Simulation summary

crystal  space group  system  method  remark  result
In$_{3}$PAs$_{2}$  Pm  -  r2SCAN meta-GGA  -  bulk modulus 61 GPa
chalcopyrite copper gallium telluride  -  $\mathrm{Sn_{Te}}$ defect, on 1 of 16 sublattice sites  DFT (PBEsol)  -  substitution energy 1.3 eV
HfRu$_{2}$Si$_{2}$  I4/mmm  -  PET-OMAD-S (machine-learned potential)  -  bulk modulus 194 GPa
Ba$_{2}$InO$_{4}$  I4/mmm  -  DFT (PBEsol)  -  energy of formation -2.1 eV per atom
(010)-oriented ordered Ta$_{0.5}$Nb$_{1.5}$C surface  Pmn2$_{1}$  10.9-Å-thick slab  DFT (PBEsol)  -  surface energy 3.5 J/m²
AuGa5Te8  P-42m  -  DFT (PBEsol)  -  shear modulus (Hill average) 18.15 GPa; Young's modulus (Hill average) 46.40 GPa; elastic constant C11 52.89 GPa; elastic constant C12 31.15 GPa
CsLiS  P2$_{1}$/m  -  r2SCAN meta-GGA  -  volume 35 Å³ per atom
RbBe$_{4}$As$_{3}$  P4/mmm  neutral $\mathrm{v_{Be}}$ defect, 32-atom supercell, referenced to the pure elements  r2SCAN+D3(BJ)-ATM  doubtful  defect formation energy 1.1 eV
HfZr$_{2}$MoC$_{4}$  R3m  -  DFT (PBEsol)  -  volume 12 Å³ per atom
BaSbO$_{3}$  R$\bar{3}$  -  rMS-RPBEl  -  volume 16 Å³ per atom
Ti$_{2}$NbCN$_{2}$  I4mm  -  WC  -  density of states within about 0.2 eV of the Fermi level 0.320 states/eV per atom
tantalum diselenide  R$\bar{3}$m  2D slab, 4 monolayers  optB88-vdW  -  cleavage energy 0.4 J/m²